{"formula": "elementary step CH2NH* + * → CH2N* + H* on RuAl(100) with Al termination", "xc": "rev-vdW-DF2", "stretched N-H bond length in the TS geometry (bond breaking) [Å]": 1.48, "ν_imag of the transition state (magnitude, slab frozen) [cm^-1]": 644, "q_Bader(ads) at the TS [e]": -1.95, "zero-point energy contribution to the forward activation barrier [eV]": -0.18}
{"formula": "the Σ5 (310)[001] symmetric tilt grain boundary in rock-salt HfN", "xc": "r2SCAN", "remark": "not checked against measurements; a lower structure may exist", "W_sep referenced to bulk-cut surfaces after relaxation [J m⁻²]": 2.53}
{"formula": "amorphous Al2O3 surface with OH at an areal density of 7.2 nm⁻²", "case": "F atom (in a molecule with no bond to the surface; bonded to S; F-S 1.55 Å; one of 2 alike) of intact adsorbed SF4, at a coverage of 0.90/nm²", "xc": "r2SCAN ΔSCF on r2SCAN+rVV10 geometries", "remark": "not checked against measurements; one small patch, and a learned potential made the glass; the surface is metastable, as it has a lower form; partly dissociated, with a bond stretched by over 18%; at best metastable, as a reacted form is lower; less sure, as electrons probably drifted into a level that the hole pulls down", "EB(F 1s) − EB(F 1s of gaseous SF4, site bonded to S at 1.56 Å) [eV]": -0.45, "final-state (screening) part of the F 1s shift (relative to F bonded to S in gaseous SF4, 1.56 Å from its heavy neighbour) [eV]": -1.38}
{"formula": "bare (001) surface of C54-TiSi2", "case": "N atom (in C2H6N; bonded to 2 C, and to Ti of the surface) of reacted Ta(NMe2)5 (split into C8H24N4Ta (on Si and Ti) and C2H6N (on Ti)), at a coverage of 0.64/nm²", "xc": "PBEsol ΔSCF on r2SCAN+rVV10 geometries", "remark": "its lab check passed, but had no case like this; the thin slab distorts; the surface is metastable, as it has a lower form; other products may be lower", "N 1s binding energy (referenced to the Fermi level, calibrated to one measured line) [eV]": 397.84}
{"formula": "a 5-layer stack of WS2 in AbA BcB CaC AcA CaC stacking", "case": "sites lettered from the bottom, anions in capitals", "xc": "rev-vdW-DF2 with spin-orbit coupling", "remark": "not checked against measurements", "absolute Γ-point VBM position (referenced to the vacuum above) [eV]": -5.377, "fraction of the VBM state localized on layer 1 from the bottom [%]": 3, "fraction of the VBM state localized on layer 2 from the bottom [%]": 19, "fraction of the VBM state localized on layer 3 from the bottom [%]": 40, "fraction of the VBM state localized on layer 4 from the bottom [%]": 32, "fraction of the VBM state localized on layer 5 from the bottom [%]": 7}
{"formula": "near-interface Al dangling bond back-bonded to three N for Si3N4 on polar Al0.25Ga0.75N faces", "case": "0.7 Å into the Al0.25Ga0.75N from interface 1, the metal face, (0001), of Al0.25Ga0.75N against Si3N4, total charge 0, reaction: among the atoms of Al-H + HF, a step that breaks Al-H and N-H and forms H-H", "xc": "r2SCAN", "remark": "one path at one site in one model; not checked against measurements", "energy of the initial state with respect to a lone neutral passivated site and a free HF molecule [eV]": -0.96, "product-state energy referenced to the isolated neutral passivated defect and gaseous HF [eV]": -1.14, "reaction energy at infinite separation of reactants and products [eV]": -1.96}
{"formula": "zinc blende GeSi", "case": "tantalum at the germanium position", "xc": "DD-RSH-CAM", "minimum stable charge state [e]": -1}
{"formula": "β-Ga2O3", "sg": "C2/m", "case": "Tc on Ga's site, on the Ga site with 6 O neighbours at a mean 2.00 Å, net spin 2 μB at charge +2 and 3 μB at charge +1", "xc": "HSE06", "remark": "such energies were too low in their lab check", "vertical optical emission energy, conduction band to defect, charge +2 before capture [eV]": 2.34}